With BLYP, we obtain for a (110) slab of L10 iron palladium (9.4 Å thin film) (remark: doubtful: it includes the strain energy of another functional's geometry) a surface energy of 1.34 J/m2.

With MS2, we obtain for a (001) slab of pyrite-type silicon diphosphide (Pa-3) (5.7 Å thin film) (remark: doubtful: it includes the strain energy of another functional's geometry) a surface energy of 0.57 J/m2.

Calculations on a (010) slab of AuGa (Pnma) (3.7 Å thin film) with RPBE (remark: doubtful: it includes the strain energy of another functional's geometry) yield a surface energy of 0.54 J/m2.

With GGA-PBE, we obtain for a (11-20) slab of CuPt-ordered InAlP2 (8.1 Å thin film) a surface energy of 0.66 J/m2.

Calculations on a (110) slab of Pt2GeSi (Pmc2_1) (9.3 Å thin film) with DFT-LDA yield a surface energy of 1.23 J/m2.

Calculations on a (110) slab of WGeSi (I4mm) (4.6 Å thin film) with SevenNet-l3i5 (machine-learned potential) yield a surface energy of 1.11 J/m2.

With GGA-PBE, we obtain for a (001) slab of W2MoSi6 (C222) (6.6 Å thin film) a surface energy of 2.06 J/m2.

Calculations on a (100) slab of NaZnP (P4/nmm) (6.0 Å thin film) with PBE+D3(BJ) (remark: doubtful: it includes the strain energy of another functional's geometry) yield a surface energy of 0.86 J/m2.

Calculations on a (11-20) slab of CuPt-ordered GaAlAs2 (16.0 Å thin film) with optB88-vdW (remark: doubtful: it includes the strain energy of another functional's geometry) yield a surface energy of 0.84 J/m2.

With DFT-LDA, we obtain for the (010) surface of Pb2ZrTiO6 (Amm2) (4.0 Å film) (remark: doubtful: it includes the strain energy of another functional's geometry) a surface energy of 1.41 J/m2.

Calculations on the (11-20) surface of Cd2SeTe (P3m1) (8.9 Å film) with GGA-PBEsol yield a surface energy of 0.24 J/m2.

With GGA-PBE, we obtain for a (0001) slab of corundum-type diindium trioxide (9.7 Å thin film) (remark: doubtful: it includes the strain energy of another functional's geometry) a surface energy of 1.12 J/m2.

Calculations on a (110) slab of W4Mo3 (I4/mmm) (8.9 Å thin film) with r²SCAN yield a surface energy of 3.35 J/m2.

With r²SCAN, we obtain for a (100) slab of Ag2PdSn (Pmmn) (7.0 Å thin film) a surface energy of 0.85 J/m2.

With GGA-PBE, we obtain for a (010) slab of BaSrMg2 (Cm) (4.1 Å thin film) a surface energy of 0.47 J/m2.

With BLYP, we obtain for a (111) slab of fcc copper (16.4 Å thin film) (remark: doubtful: it includes the strain energy of another functional's geometry) a surface energy of 0.70 J/m2. When Cu (Fm-3m) is measured, the mean surface energy is 1.67 J/m² (near melting point).

Calculations on a (0001) slab of tripotassium phosphide (K3P) (P6_3/mmc) (15.2 Å thin film) with PET-OMat-S (machine-learned potential) yield a surface energy of 0.19 J/m2.

With vdW-DF-cx, we obtain for a (110) slab of β-NiMn (8.3 Å thin film) a surface energy of 2.46 J/m2.

With PET-OMat-S (machine-learned potential), we obtain for the (11-20) surface of SnSiC2 (P3m1) (6.7 Å film) a surface energy of 1.60 J/m2.

With GGA-PBE, we obtain for a (110) slab of CuInAl (F-43m) (10.8 Å thin film) a surface energy of 0.82 J/m2.

With r2SCAN+D3(BJ), we obtain for the (11-20) surface of In2AlP2As (P3m1) (6.2 Å film) (remark: doubtful: it includes the strain energy of another functional's geometry) a surface energy of 0.92 J/m2.

With CHGNet 0.3.0 (machine-learned potential), we obtain for a (111) slab of pyrite-type magnesium ditelluride (4.1 Å thin film) a surface energy of 0.32 J/m2.

Calculations on a (11-20) slab of SrAuBi (P6_3/mmc) (7.3 Å thin film) with GGA-PBE yield a surface energy of 0.55 J/m2.

With LAK, we obtain for the (0001) surface of β-Sn3N4 (P63/m) (6.9 Å film) (remark: doubtful: it includes the strain energy of another functional's geometry) a surface energy of 1.79 J/m2.

With MACE-MPA-0+D3(BJ) (machine-learned potential), we obtain for a (11-20) slab of wurtzite indium mononitride (P6_3mc) (3.5 Å thin film) a surface energy of 1.31 J/m2.

With GGA-PBE, we obtain for a (100) slab of NbSiAs (P4/nmm) (6.9 Å thin film) (remark: doubtful: it includes the strain energy of another functional's geometry) a surface energy of 1.84 J/m2.

With PET-MAD-S 1.6+D3(BJ) (machine-learned potential), we obtain for a (010) slab of orthorhombic magnesium silicon nitride (6.5 Å thin film) a surface energy of 2.36 J/m2.

With GGA-PBEsol, we obtain for a (11-20) slab of SrLa (P-6m2) (9.6 Å thin film) a surface energy of 0.60 J/m2.

Calculations on a (110) slab of zinc-blende tantalum(IV) carbide (10.2 Å thin film) with rev-vdW-DF2 (remark: doubtful: it includes the strain energy of another functional's geometry) yield a surface energy of 2.54 J/m2. In the lab, TaC (phase not stated) shows a mean surface energy of 1.29 J/m² (1373 K).

Calculations on the (100) surface of Ti2GeSi3 (C2) (4.2 Å film) with GGA-PBE yield a surface energy of 1.45 J/m2.

Calculations on the (0001) surface of Co3Ru (P63/mmc) (8.0 Å film) with GGA-PBEsol yield a surface energy of 2.74 J/m2.

With MS2, we obtain for the (0001) surface of Lu (P63/mmc) (8.2 Å film) (remark: doubtful: it includes the strain energy of another functional's geometry) a surface energy of 1.29 J/m2.